DFT results

compound	space group	system	theory	surface energy per unit area [J/m²]
Co2ZnSn4	R-3m	(10-11) surface, 10.8 Å film	PBEsol	1.0
C1 Ge6 Si1(010) slab	Cm	9.4 Å thin film	PBEsol	0.8